- splitting of adsorbed SiCl3CH3 into adsorbed SiCl2CH3 and one chlorine adatom on the silicon-terminated (210) face of TiSi (axis lengths b < c < a): r²SCAN+rVV10//rev-vdW-DF2 (remark: the same calculation in rev-vdW-DF2 missed its lab check) ETS − EIS, with the adsorbed reactant as initial state 0.39 eV, ETS relative to the gas-phase reactant -0.25 eV